DFT results

Calculations on an adlayer of CH on Co/Si-terminated CoSi2(110) (1.21 nm² cell) with RPBE//rev-vdW-DF2 (remark: not checked against measurements; the surface itself rearranges) yield an E_form per adsorbate (mean, 9.9 nm⁻², reference states CH4(g), H2(g)) of 1.72 eV and an E_form per adsorbate (mean, 12.4 nm⁻², reference states CH4(g), H2(g)) of 2.12 eV.
With RPBE//rev-vdW-DF2, we obtain for SiCl-covered Si-terminated tetragonal MoSi2(112) (1.24 nm² cell) (remark: not checked against measurements) a mean energy of formation per adspecies at a surface density of 0.8 nm⁻², relative to SiH4(g), HCl(g) and H2(g) of -0.62 eV and a mean energy of formation per adspecies at a surface density of 9.7 nm⁻², relative to SiH4(g), HCl(g) and H2(g) of -0.38 eV.
With optB88-vdW//rev-vdW-DF2, we obtain for CH3O-covered Si-terminated tetragonal WSi2(112) (1.24 nm² cell) (remark: not checked against measurements; the surface itself rearranges; may be far too high, as forms that rebuild the surface were set aside) a mean energy of formation per adspecies at a surface density of 11.3 nm⁻², relative to CH4(g), H2O(g) and H2(g) of 0.25 eV.
Calculations on CH3C overlayer on Ru(10-11) (0.93 nm² cell) with r2SCAN+rVV10//rev-vdW-DF2 (remark: a forced packing, past saturation) yield an E_form per adsorbate (mean, 11.9 nm⁻², reference states CH4(g), H2(g)) of 1.79 eV.
With r2SCAN+rVV10//rev-vdW-DF2, we obtain for an adlayer of CoCp on Co/Si-terminated CoSi(100) (1.17 nm² cell) (remark: not checked against measurements; a forced packing, past saturation; the energy of spin polarization is rev-vdW-DF2's; the slab's lower magnetic state isn't used) a mean reaction energy per adsorbate for forming the adlayer from Co(s), CH4(g) and H2(g), at 5.1 nm⁻² of 6.67 eV.
With RPBE//rev-vdW-DF2, we obtain for NH2/RuAl(100) adlayer system with Al termination (1.07 nm² cell) (remark: not checked against measurements; the surface itself rearranges) an E_form per adsorbate (mean, 9.3 nm⁻², reference states NH3(g), H2(g)) of -0.41 eV, an E_form per adsorbate (mean, 11.2 nm⁻², reference states NH3(g), H2(g)) of -0.25 eV, an E_form per adsorbate (mean, 13.0 nm⁻², reference states NH3(g), H2(g)) of 0.10 eV and an E_form per adsorbate (mean, 14.0 nm⁻², reference states NH3(g), H2(g)) of 0.28 eV.
Calculations on NH-covered Hf/N-terminated HfN(100) (1.03 nm² cell) with optB88-vdW//rev-vdW-DF2 (remark: not checked against measurements; the surface itself rearranges; the program warned about an electronic state) yield an E_form per adsorbate (mean, 3.9 nm⁻², reference states NH3(g), H2(g)) of -0.42 eV.
Calculations on OH overlayer on Ir(211) (1.09 nm² cell) with optB88-vdW//rev-vdW-DF2 yield an E_form per adsorbate (mean, 0.9 nm⁻², reference states H2O(g), H2(g)) of -0.71 eV, an E_form per adsorbate (mean, 3.7 nm⁻², reference states H2O(g), H2(g)) of -0.55 eV, an E_form per adsorbate (mean, 5.5 nm⁻², reference states H2O(g), H2(g)) of -0.46 eV, an E_form per adsorbate (mean, 12.8 nm⁻², reference states H2O(g), H2(g)) of -0.25 eV, an E_form per adsorbate (mean, 14.6 nm⁻², reference states H2O(g), H2(g)) of -0.15 eV and an E_form per adsorbate (mean, 16.4 nm⁻², reference states H2O(g), H2(g)) of -0.06 eV.
With RPBE//rev-vdW-DF2, we obtain for an adlayer of OH on Sc/Si-terminated ScSi(010) (axes c < a < b) (1.16 nm² cell) (remark: not checked against measurements; the surface itself rearranges; may be far too high, as forms that rebuild the surface were set aside) an E_form per adsorbate (mean, 14.6 nm⁻², reference states H2O(g), H2(g)) of -0.90 eV and an E_form per adsorbate (mean, 15.5 nm⁻², reference states H2O(g), H2(g)) of -0.81 eV.
Calculations on CH3O/Al3Ta(110) adlayer system with Al termination (1.4 nm² cell) with RPBE//rev-vdW-DF2 (remark: not checked against measurements; the surface itself rearranges; lies above a mixture of thinner and denser layers in rev-vdW-DF2) yield a mean energy of formation per adspecies at a surface density of 12.2 nm⁻², relative to CH4(g), H2O(g) and H2(g) of 1.08 eV.
Calculations on TaSi2(10-12) slab with Si termination and an adsorbed layer of Si atoms (1.53 nm² cell) with RPBE//rev-vdW-DF2 (remark: not checked against measurements) yield an E_form per adsorbate (mean, 0.7 nm⁻², reference states SiH4(g), H2(g)) of -0.15 eV, an E_form per adsorbate (mean, 3.9 nm⁻², reference states SiH4(g), H2(g)) of -0.22 eV, an E_form per adsorbate (mean, 5.9 nm⁻², reference states SiH4(g), H2(g)) of -0.14 eV, an E_form per adsorbate (mean, 7.9 nm⁻², reference states SiH4(g), H2(g)) of -0.09 eV and an E_form per adsorbate (mean, 13.8 nm⁻², reference states SiH4(g), H2(g)) of 0.10 eV.
Calculations on a C2H5C5H4 overlayer on Ni–Si-terminated NiSi(111) (1.54 nm² cell) with rev-vdW-DF2 (remark: not checked against measurements) yield an E_form per adsorbate (mean, 0.6 nm⁻², reference states CH4(g), H2(g)) of 5.13 eV, an E_form per adsorbate (mean, 1.3 nm⁻², reference states CH4(g), H2(g)) of 5.16 eV, an E_form per adsorbate (mean, 1.9 nm⁻², reference states CH4(g), H2(g)) of 5.22 eV, an E_form per adsorbate (mean, 2.6 nm⁻², reference states CH4(g), H2(g)) of 5.25 eV and an E_form per adsorbate (mean, 3.2 nm⁻², reference states CH4(g), H2(g)) of 5.82 eV.
With rev-vdW-DF2, we obtain for an adlayer of atomic Ti on Si/Ti-terminated C54-TiSi2(131) (axes a < b < c) (1.11 nm² cell) (remark: not checked against measurements) an average formation energy per adsorbate with respect to solid Ti, 0.9 adsorbates/nm² of 0.28 eV.
Calculations on F adatom overlayer on Mo(111) (1.2 nm² cell) with RPBE//rev-vdW-DF2 (remark: the surface itself rearranges) yield an average formation energy per adsorbate at a coverage of 17.5 nm⁻², relative to gas-phase F2 of -3.13 eV and an average formation energy per adsorbate at a coverage of 20.0 nm⁻², relative to gas-phase F2 of -3.06 eV.
Calculations on an adlayer of SiF on Si-terminated ZrSi2(021) (axes c < a < b) (0.92 nm² cell) with r2SCAN+rVV10//rev-vdW-DF2 (remark: not checked against measurements) yield a mean energy of formation per adspecies at a surface density of 1.1 nm⁻², relative to HF(g), SiH4(g) and H2(g) of -2.04 eV, a mean energy of formation per adspecies at a surface density of 4.4 nm⁻², relative to HF(g), SiH4(g) and H2(g) of -1.60 eV, a mean energy of formation per adspecies at a surface density of 6.6 nm⁻², relative to HF(g), SiH4(g) and H2(g) of -1.44 eV, a mean energy of formation per adspecies at a surface density of 8.7 nm⁻², relative to HF(g), SiH4(g) and H2(g) of -1.40 eV, a mean energy of formation per adspecies at a surface density of 10.9 nm⁻², relative to HF(g), SiH4(g) and H2(g) of -1.33 eV and a mean energy of formation per adspecies at a surface density of 14.2 nm⁻², relative to HF(g), SiH4(g) and H2(g) of -1.02 eV.
With rev-vdW-DF2, we obtain for an acac overlayer on the mixed Al/Co termination of CoAl(110) (1.6 nm² cell, acac: acetylacetonate) (remark: not checked against measurements; the surface itself rearranges) a mean energy of formation per adspecies at a surface density of 3.8 nm⁻², relative to CH4(g), H2O(g) and H2(g) of 4.30 eV.
With RPBE//rev-vdW-DF2, we obtain for oxygen adatom layer on the silicon-terminated Mo5Si3(110) surface (1.01 nm² cell) (remark: not checked against measurements; the surface itself rearranges; at best metastable in rev-vdW-DF2) an average formation energy per adsorbate at a coverage of 23.9 nm⁻², relative to gas-phase O2 of -2.73 eV.
Calculations on CH2CHCH2 overlayer on Co(0001) (0.85 nm² cell) with optB88-vdW//rev-vdW-DF2 (remark: not checked against measurements) yield an E_form per adsorbate (mean, 1.2 nm⁻², reference states CH4(g), H2(g)) of 2.03 eV, an E_form per adsorbate (mean, 2.4 nm⁻², reference states CH4(g), H2(g)) of 2.12 eV, an E_form per adsorbate (mean, 3.5 nm⁻², reference states CH4(g), H2(g)) of 2.17 eV, an E_form per adsorbate (mean, 4.7 nm⁻², reference states CH4(g), H2(g)) of 2.57 eV and an E_form per adsorbate (mean, 5.9 nm⁻², reference states CH4(g), H2(g)) of 2.91 eV.
With optB88-vdW//rev-vdW-DF2, we obtain for F adatom overlayer on Rh(111) (1.01 nm² cell) (remark: at best metastable in rev-vdW-DF2; may be far too high, as forms that rebuild the surface were set aside) an average formation energy per adsorbate at a coverage of 19.9 nm⁻², relative to gas-phase F2 of -1.53 eV.
With optB88-vdW//rev-vdW-DF2, we obtain for an adlayer of atomic I on N-terminated ε-TaN(10-11) (1.12 nm² cell) (remark: not checked against measurements) an average formation energy per adsorbate at a coverage of 0.9 nm⁻², relative to gas-phase I2 of -2.72 eV, an average formation energy per adsorbate at a coverage of 1.8 nm⁻², relative to gas-phase I2 of -2.74 eV, an average formation energy per adsorbate at a coverage of 2.7 nm⁻², relative to gas-phase I2 of -2.74 eV, an average formation energy per adsorbate at a coverage of 3.6 nm⁻², relative to gas-phase I2 of -2.75 eV, an average formation energy per adsorbate at a coverage of 4.5 nm⁻², relative to gas-phase I2 of -2.44 eV and an average formation energy per adsorbate at a coverage of 5.4 nm⁻², relative to gas-phase I2 of -2.23 eV.
Calculations on P adatom overlayer on Cu(111) (0.9 nm² cell) with RPBE//rev-vdW-DF2 yield an E_form per adsorbate (mean, 15.5 nm⁻², reference states PH3(g), H2(g)) of -0.05 eV.
Calculations on an adlayer of CN on Si-terminated PtSi(011) (axes b < a < c) (1.58 nm² cell) with rev-vdW-DF2 (remark: not checked against measurements) yield a mean energy of formation per adspecies at a surface density of 0.6 nm⁻², relative to CH4(g), NH3(g) and H2(g) of 2.29 eV, a mean energy of formation per adspecies at a surface density of 2.5 nm⁻², relative to CH4(g), NH3(g) and H2(g) of 2.35 eV, a mean energy of formation per adspecies at a surface density of 5.1 nm⁻², relative to CH4(g), NH3(g) and H2(g) of 2.43 eV and a mean energy of formation per adspecies at a surface density of 10.1 nm⁻², relative to CH4(g), NH3(g) and H2(g) of 2.89 eV.
With optB88-vdW//rev-vdW-DF2, we obtain for CN-covered Si/Ti-terminated Ti5Si3(0001) (1.44 nm² cell) (remark: not checked against measurements; the surface itself rearranges; its magnetic state may differ from rev-vdW-DF2's; the program warned about an electronic state) a mean energy of formation per adspecies at a surface density of 5.6 nm⁻², relative to CH4(g), NH3(g) and H2(g) of 1.45 eV and a mean energy of formation per adspecies at a surface density of 11.1 nm⁻², relative to CH4(g), NH3(g) and H2(g) of 2.05 eV.
Calculations on Ir adlayer on IrSi(011) with Si termination, indexed with b < a < c (1.57 nm² cell) with RPBE//rev-vdW-DF2 (remark: not checked against measurements; the surface itself rearranges; lies above a mixture of thinner and denser layers in rev-vdW-DF2) yield an average formation energy per adsorbate with respect to solid Ir, 2.5 adsorbates/nm² of 0.96 eV, an average formation energy per adsorbate with respect to solid Ir, 5.1 adsorbates/nm² of 0.82 eV and an average formation energy per adsorbate with respect to solid Ir, 7.6 adsorbates/nm² of 0.74 eV.